compound; symmetry; system; theory; Sb's donor level below the conduction-band bottom, by HSE06 [eV]; defect's acceptor level by HSE06, above the valence-band top [eV]; defect's deepest level by HSE06, from the nearer band edge [eV]
SrHfO3; Pnma; Sb on Hf's site; the study of a defect in HSE06 (with r2SCAN's lattice and size correction); 1.54; 4.32; 1.54